We ran DFT-r2SCAN on TlSrI3 in Cmcm and found that its electron effective mass is 0.52 m_e.